With PBEsol+SOC, we obtain for NiCo4Pd (space group P2/m, No. 10) a near-Fermi-level density of states (DOS, window half-width ≈ 0.2 eV) of 0.910 states/eV per atom, a maximum site-projected spin moment of 1.703 μ_B and a magnitude of the largest atomic orbital magnetic moment of 0.075 μ_B. With optB88-vdW, we obtain for TiW (space group P4/nmm, No. 129) a near-Fermi-level density of states (DOS, window half-width ≈ 0.2 eV) of 1.505 states/eV per atom and a mean Fermi velocity ⟨v_F⟩ of 3.206 10⁵ m/s. With PBEsol, we obtain for CaIrRuGe2 (space group I-4m2, No. 119) (on the lattice of CaCoRuGe2) a near-Fermi-level density of states (DOS, window half-width ≈ 0.2 eV) of 0.544 states/eV per atom. With r²SCAN, we obtain for rhombohedral Sb (space group R-3m) (+3% biaxial strain in the (10-10) plane, other dimensions held) a near-Fermi-level density of states (DOS, window half-width ≈ 0.2 eV) of 0.066 states/eV per atom, a strain energy per atom of 13.07 meV/atom and a ⟨σ_∥⟩ (tension positive) of 2.038 GPa. Calculations on WNbO4 (space group Imm2, No. 44) with r²SCAN yield a near-Fermi-level density of states (DOS, window half-width ≈ 0.2 eV) of 0.311 states/eV per atom. Calculations on ScHfN2 (space group P4/mmm, No. 123) with HSE06 yield a near-Fermi-level density of states (DOS, window half-width ≈ 0.2 eV) of 0.174 states/eV per atom and a mean Fermi velocity ⟨v_F⟩ of 11.02 10⁵ m/s. Calculations on AlW2Mo5 (space group I4/mmm) with mBEEF yield a near-Fermi-level density of states (DOS, window half-width ≈ 0.2 eV) of 0.683 states/eV per atom. Calculations on RhCu (space group P4/nmm, No. 129) with LDA yield a near-Fermi-level density of states (DOS, window half-width ≈ 0.2 eV) of 0.986 states/eV per atom and a mean Fermi velocity ⟨v_F⟩ of 2.934 10⁵ m/s.